{"formula": "tetragonal Mg₃BeS₄", "sg": "I4̄2m, no. 121", "xc": "r²SCAN", "theoretical band gap [eV]": 3.99}
{"formula": "orthorhombic CdZn₃Ni₄Pd₂Pt₂O₁₆", "sg": "Pmm2, no. 25", "xc": "r2SCAN+U", "free path beyond which half of the heat is carried at 300 K by the Boltzmann equation in r2SCAN+U [nm]": 151.5, "share of the heat-carrying phonons' scattering that is by four-phonon collisions at 300 K by the Boltzmann equation in r2SCAN+U [%]": 4.8, "share of the lattice thermal conductivity in r2SCAN+U at 300 K that is left in grains of 50 nm [%]": 33}
{"formula": "tetragonal MgGa₂SnP₄", "sg": "I4̄, no. 82", "xc": "r²SCAN", "density [g/cm³]": 3.75, "energy above competing phases [meV/atom]": 25, "cohesive energy [eV/atom]": 3.47}
{"formula": "tetragonal ordered Fe₃Ge₀.₅Si₀.₅", "sg": "P4/mmm, no. 123", "xc": "r²SCAN", "density [g/cm³]": 7.77, "energy above competing phases [meV/atom]": 40, "cohesive energy [eV/atom]": 4.67, "states at Fermi level [per eV per atom]": 0.72}
{"formula": "tetragonal Li₃MgNiO₂F₃", "sg": "I4mm, no. 107", "xc": "a learned potential, at 300 K with vibrations, on a structure that the potential relaxed and DFT didn't", "volume at 300 K with vibrations by a learned potential [Å³ per atom]": 8.72}
{"formula": "monoclinic Y₇ScO₁₂", "sg": "C2/c, no. 15", "xc": "Meep, on r2SCAN with the gap of HSE06", "wire-grid extinction ratio at 193 nm [dB]": 7.5, "wire-grid transmittance at 193 nm [%]": 54}
{"formula": "rhombohedral CdInPSe", "sg": "R3m, no. 160", "xc": "r²SCAN", "energy of formation [eV/atom]": -0.55}
{"formula": "trigonal cesium antimony bromide", "sg": "P3̄m1, no. 164", "case": "temperature: 300, bands: hse06, carriers: holes, doping: 19", "xc": "strained cells' stresses (r2SCAN+rVV10)", "longitudinal modulus, as AMSET was given it [GPa]": 27}
{"formula": "triclinic KB₃S₅", "sg": "P1, no. 1", "xc": "r²SCAN", "electronic permittivity by r2SCAN": 4.18}
{"formula": "rhombohedral La₃GaO₆", "sg": "R3̄, no. 148", "xc": "GGA-PBEsol", "shear modulus [GPa]": 36, "Young's modulus [GPa]": 97}
{"formula": "trigonal LiRh₂Ga₃ (011̄2) surface", "sg": "P3̄m1, no. 164", "xc": "GGA-PBEsol", "work function [eV]": 4.49}
{"formula": "tetragonal LiAl₂PS₂", "sg": "I4̄m2, no. 119", "xc": "first-order quasi-harmonic phonons in HSE06 (with r2SCAN's k-mesh correction)", "volume at 300 K with vibrations by HSE06 [Å³ per atom]": 20.20, "share of the positive part of the expansion at 300 K that modes with a negative Grüneisen parameter cancel, by HSE06 [%]": 16, "thermal expansion along a at 300 K by HSE06 [10⁻⁶/K]": 3.8, "thermal expansion along b at 300 K by HSE06 [10⁻⁶/K]": 3.8, "thermal expansion along c at 300 K by HSE06 [10⁻⁶/K]": 14.2, "lowest thermal expansion in any direction at 300 K by HSE06 [10⁻⁶/K]": 3.8}
{"formula": "In2TiSe5", "sg": "C2/m", "xc": "r²SCAN", "energy of formation [eV/atom]": -0.84}
{"formula": "orthorhombic CaMg₂WN₄", "sg": "Pmn2₁, no. 31", "xc": "r²SCAN", "largest coupling of a longitudinal thickness vibration [%]": 9.2, "largest longitudinal piezoelectric strain coefficient [pC/N]": 15.0, "largest longitudinal piezoelectric stress coefficient [C/m²]": 1.18, "largest transverse coefficient e31,f of a clamped film [C/m²]": 1.35, "largest longitudinal piezoelectric voltage coefficient [mV m/N]": 127.7, "largest harvesting figure e31,f²/ε [GPa]": 17.6}
{"formula": "orthorhombic La₄O₄S₃", "sg": "Amm2, no. 38", "xc": "r²SCAN", "bulk modulus [GPa]": 85}
{"formula": "orthorhombic ordered CdTe₀.₇₅S₀.₂₅", "sg": "Pmm2, no. 25", "xc": "HSE", "theoretical least direct gap [eV]": 1.35}